Simulation summary

Pb2ZnSn3S6 (#12) was studied in GGA-PBEsol, where its polycrystalline shear modulus in the Voigt-Reuss-Hill approximation equals 19.42 GPa, its isotropic Young's modulus in the Voigt–Reuss–Hill (VRH) scheme equals 50.60 GPa, its Hill-averaged Poisson ratio equals 0.303, its polycrystalline longitudinal sound velocity equals 3.353 km/s and its transverse elastic wave velocity in the polycrystal equals 1.783 km/s.
LiPbSb (#129) was studied in GGA-PBEsol (remark: without LO-TO splitting), where its ω_max(Γ) equals 293 cm-1.
pseudocubic Si3P4 (#215) (biaxial ε∥ = +0.75%, (110) plane) was studied in r²SCAN, where its calculated energy gap equals 0.6 eV.
Cd4AsP7 (P2) was studied in AM05, where its E_f equals -0.1 eV/atom.
Within MACE-MPA-0 (machine-learned potential), BaBi2Al2O7 (#155) (biaxial ε∥ = +0.75%, (0001) plane) is found to have an energy difference ΔE with respect to the unstrained lattice of 0.821 meV atom⁻¹ and an average in-plane stress (tensile positive) of 0.935 GPa.
Within r²SCAN+rVV10, L10 PdCu (P4/mmm) (remark: doubtful) is found to have a density of states within about 0.4 eV of the Fermi energy of 1.036 states/eV per atom.
PoSe2 (#12) was studied in rVV10, where its frequency of the lowest Γ-point optical mode (negative values denote imaginary frequencies) equals 25.13 cm-1.
Within DFT-LDA, B19 MoIr (Pmma) is found to have an E_f of -0.4 eV/atom.
Within DFT-LDA, RbKPtH2 (#160) is found to have a polycrystalline shear modulus in the Voigt-Reuss-Hill approximation of 6.33 GPa, an isotropic Young's modulus in the Voigt–Reuss–Hill (VRH) scheme of 17.05 GPa, an elastic tensor component C11 of 27.08 GPa, an elastic tensor component C12 of 16.23 GPa and an elastic tensor component C13 of 11.77 GPa.
Within AM05, Sc2Ti4O11 (#12) (remark: doubtful) is found to have an average electron effective mass of 2.02 m_0.
NO2 (#204) (at p = 4 GPa) was studied in HSE06+D3, where its a equals 7.310 Å, its ρ_calc equals 2.347 g cm⁻³, its average nearest-neighbor distance ⟨dNN⟩ equals 1.186 Å, its distance from oxygen to the closest atom in its first coordination shell equals 1.186 Å and its longest O bond length in the first coordination shell equals 1.186 Å. Experiment gives NO2 (solid, Im-3) at ambient pressure a density of 1.979 g/cm³ (78 K). Experiment gives NO2 (NO2 type (C26), cubic, Im-3) at ambient pressure a = 7.77 Å.
Within B1WC, GaAs (#136) is found to have a calculated energy gap of 1.4 eV. Experimentally, GaAs (F-43m) has a band gap of 1.42 eV (298 K, direct).
Mg2La2Li2Si3Ge (#5) was studied in r²SCAN+SOC, where its E_f equals -0.6 eV/atom.
Within HSE, Ca3SbIBr2 (#123) is found to have an atomic volume of 34 Å³/atom.
CuPtSn8 (#21) was studied in N12, where its density of states within about 0.4 eV of the Fermi energy equals 0.395 states/eV per atom and its PtSn4–CuSn4 mixing energy (Ccce endmembers as reference) equals 4.464 meV atom⁻¹.
Within r²SCAN, Tl6WO12 (#148) (with the lattice vectors of Sc6WO12) (remark: without LO-TO splitting) is found to have an ω_max(Γ) of 939 cm-1.
Within OFR2, Cd3HgSeTe3 (#25) is found to have an atomic volume of 33 Å³/atom.
Within PET-OMat-S (machine-learned potential), RbAlC2O6 (#148) is found to have a polycrystalline shear modulus in the Voigt-Reuss-Hill approximation of 34.67 GPa, an isotropic Young's modulus in the Voigt–Reuss–Hill (VRH) scheme of 87.37 GPa, an elastic tensor component C11 of 173.4 GPa, an elastic tensor component C12 of 33.76 GPa, an elastic tensor component C13 of 33.26 GPa and an elastic tensor component C33 of 61.97 GPa.
Within HSE, RbZnLuBr6 (#149) is found to have an E_f of -1.7 eV/atom.
Within Stillinger-Weber (force field), Hg3SSe2 (#9) is found to have a polycrystalline shear modulus in the Voigt-Reuss-Hill approximation of 20.43 GPa, an isotropic Young's modulus in the Voigt–Reuss–Hill (VRH) scheme of 54.72 GPa, a maximum zone-centre phonon frequency ω_max of the modelled cell of 336.9 cm-1, a Hill-averaged Poisson ratio of 0.339, a polycrystalline longitudinal sound velocity of 3.220 km/s and a transverse elastic wave velocity in the polycrystal of 1.589 km/s.
Within GGA-PBEsol, C4Nb5Mo3 (#8) is found to have a polycrystalline longitudinal sound velocity of 7.196 km/s, a transverse elastic wave velocity in the polycrystal of 4.067 km/s and a Debye temperature from elastic constants of 569.9 K.
Rb2LiAlCl6 (#225) was studied in MACE-MPA-0 (machine-learned potential) (remark: without LO-TO splitting), where its ω_max(Γ) equals 329 cm-1.
ordered Mg0.5Zn0.5O (#21) was studied in GGA-PBEsol, where its atomic volume equals 12 Å³/atom.
ZnLi2SiS4 (#31) was studied in MGGAC (remark: doubtful), where its average electron effective mass equals 0.34 m_0.